According to r2SCAN+D4, CsRb3AuBr3 in Amm2 has a mean electron effective mass of 0.63 m_e.
At the DFT-r2SCAN level, Li2AgPS4 in I-42m shows a mean electron effective mass of 0.68 m_e.
At the DFT-r2SCAN level, KIrS2 in P3m1 shows a mean electron effective mass of 0.41 m_e.
According to DFT-r2SCAN, Ba4SbBiO in I4mm has a mean electron effective mass of 0.23 m_e.
According to MS0, BaSrAu2Si4P6 in Pm has a mean electron effective mass of 0.63 m_e.
According to DFT-r2SCAN, LaSeO3H in P21/m has a mean electron effective mass of 3.00 m_e.
According to TASK, GaPOSeS2 in P1 has a mean electron effective mass of 0.90 m_e.
At the DFT-r2SCAN level, BaSrAg2S2Se in Cm shows a mean electron effective mass of 0.29 m_e.
According to BEEF-vdW, CdAlPSe in R3m has a mean electron effective mass of 0.13 m_e.
According to MS1, BaSrPdPtH8 in Cm has a mean electron effective mass of 0.36 m_e.
According to DFT-PBEsol, Ga2AlAsSb2 in Imm2 has a mean electron effective mass of 0.04 m_e.
According to mBEEF, Li2TeS3 in Cc (remark: doubtful) has a mean electron effective mass of 0.52 m_e.
According to mBEEF, GaB3N4 in P-43m has a mean electron effective mass of 0.49 m_e.
At the DFT-PBEsol level, CaMg7SeSTe6 in Pm shows a mean electron effective mass of 0.20 m_e.
According to MS1, Ag2SrI4 in C2/m has a mean electron effective mass of 0.32 m_e.
At the r2SCAN+D3(BJ)-ATM level, YInOSe2 in P4/nmm (remark: doubtful) shows a mean electron effective mass of 2.19 m_e.
According to MGGAC, Li2ScYSe4 in P2/m (remark: doubtful) has a mean electron effective mass of 0.59 m_e.
At the rVV10 level, Sn4S5Se3 in P3m1 shows a mean electron effective mass of 0.34 m_e.
At the BEEF-vdW level, TiHf2S2Se4 in C2 (remark: doubtful) shows a mean electron effective mass of 0.65 m_e.
According to DFT-r2SCAN, CsRbScInO4 in P2/m (remark: doubtful) has a mean electron effective mass of 0.57 m_e.
At the DFT-PBEsol level, YGa3Al2N6 in P-4m2 shows a mean electron effective mass of 0.26 m_e.
At the DFT-r2SCAN level, Fr2PI5 in I4mm shows a mean electron effective mass of 0.63 m_e.
At the HSE12s level, Sc6AlN7 in Immm (remark: doubtful) shows a mean electron effective mass of 0.30 m_e.
At the r2SCAN+D3(BJ) level, As4SO3 in P1 shows a mean electron effective mass of 0.55 m_e.